Simulation summary

Within HSE06, the (001) surface plane of RbZnI₃ in No. 12 (d_slab = 11.7 Å) is found to have a mean distance to the nearest neighbour of 2.828 Å, a distance between the film's outermost nuclei of 9.076 Å and a shortest distance between two atoms of 2.565 Å.
Within r2SCAN, the (112̄0) surface plane of Y₂NiAs₂ in No. 194 (d_slab = 6.1 Å) is found to have a mean distance to the nearest neighbour of 2.612 Å, a distance between the film's outermost nuclei of 4.300 Å and a shortest distance between two atoms of 2.287 Å.
The (112̄0) surface plane of HfTi₂SiC₄ in No. 156 (d_slab = 5.0 Å) was studied in HSE06, where its mean distance to the nearest neighbour equals 1.928 Å, its distance between the film's outermost nuclei equals 3.655 Å and its shortest distance between two atoms equals 1.784 Å.
Within r2SCAN, the (100) surface plane of CuCd₂InS₄ in No. 121 (d_slab = 11.3 Å) is found to have a mean distance to the nearest neighbour of 2.389 Å, a distance between the film's outermost nuclei of 11.37 Å and a shortest distance between two atoms of 2.136 Å.